Crystal & Symmetry & Case & Method & Average volume per atom [Å³/atom] \\
\hline
NbTiGe & #139 & - & HSE12s & 16.2 \\
MnCo3Ni & Cm & - & MEAM (force field) & 11.2 \\
Hf2Ta2C3 & I4/mmm & - & SevenNet-0 (machine-learned potential) & 13.3 \\
Sc3ZnAl2 & P4/mmm & -1.5% biaxial strain in the (110) plane & HSEsol & 18.1 \\
RbMg4Sb3 & #123 & - & MS2 & 31.2 \\
strontium hafnate & #63 & biaxially strained by -1.5% in the (001) plane & optB88-vdW & 13.4 \\
Hf2WAu & #123 & - & r²SCAN & 18.8 \\
Ti2GaN & #166 & under 5 GPa & HSE06 & 12.5 \\
YNiHgSn2 & #119 & - & optB86b-vdW & 22.4 \\
NbAl & #12 & - & PET-OMat-S (machine-learned potential) & 17.0 \\
Hf4SiC2P & #187 & - & PET-OMAD-S (machine-learned potential) & 15.0 \\
Al4AsSb3 & #115 & uniaxially strained by -1% along [100] & GGA-PBEsol & 27.5 \\
Sc3HfZr2Ni6 & #12 & biaxially strained by +1% in the (001) plane & r²SCAN & 16.0 \\
Ba2CuAu & #194 & uniaxially strained by +0.75% along [1-100] & CHGNet 0.3.0 (machine-learned potential) & 38.5 \\
Ti4ZrN4 & #87 & - & r²SCAN & 11.1 \\
Hg4SSeTe2 & #156 & - & SevenNet-l3i5 (machine-learned potential) & 32.9 \\